cooperite (platinum(II) sulfide), (101) face by r2SCAN+rVV10 -> specific surface energy 1.15 J/m2
CuAcSe2 (P2_1/c, monoclinic), elements: metals by DFT-r2SCAN (remark: another defect is cheaper) -> ΔE for the lowest-energy site swap of two unlike atoms 3.68 eV
Ga4As2O9 (Pbam) by G0W0 with spin-orbit coupling -> calculated VBM–CBM gap 5.86 eV
V16PtMg7O48(1-10) slab (P-1, triclinic) by DFT-r2SCAN -> specific surface energy 0.81 J/m2